Q: What does r2SCAN meta-GGA give for the (311) surface plane of silicon (slab thickness 6.6 Å, H-passivated)?
A: The EA is 3.34 eV.

Q: What does HSE06 hybrid DFT give for Cs$_{2}$AsP$_{2}$ in C2/m?
A: The mean separation ⟨d⟩ between arsenic and its 2 closest neighbors is 2.269 Å and the mean separation ⟨d⟩ between phosphorus and its 2 closest neighbors is 2.204 Å.

Q: What does PET-OMAD-S (machine-learned potential) give for ordered TaW$_{0.8}$Mo$_{0.2}$ in P4/mmm (remark: without LO-TO splitting)?
A: The highest phonon wavenumber at q = 0 (without LO–TO splitting) is 219 1/cm.

Q: What does HSE06 hybrid DFT give for a neutral Te antisite on the Ge site (Te$_\text{Ge}$) (site 5 of 6) in SnGe$_{6}$STe$_{6}$ in Cm (42-atom cell, chemical potentials of the pure elements) (remark: doubtful: it includes the strain energy of another functional's geometry)?
A: The formation enthalpy is 1.34 eV.